Computed values

According to r²SCAN, a neutral Mo vacancy (site 1 of 2) in W2Mo3 in C2/m (25-atom cell, W-rich) (remark: doubtful: it includes the strain energy of another functional's geometry) has a defect formation energy of 3.18 eV.
According to PBE+D3(BJ), a V_Zn^{0} center (site 1 of 4) in Zn2MgO3 in P1, No. 1 (supercell size: 24 atoms, reference: pure elements) (remark: doubtful: it includes the strain energy of another functional's geometry) has a defect formation energy of 6.07 eV.